First-principles data

1. Si, Zr interstitial (Zr<sub>i</sub>), charge +2, spin 1, about C3v symmetry, nucleus: Si with 4 Si at 2.32 to 2.46 Å and 1 Zr at 2.57 Å, 2.57 Å from the atom with the most spin: DD-PBE0 on HSE06 geometries net spin on the atom (in its Voronoi cell) 0.074 electrons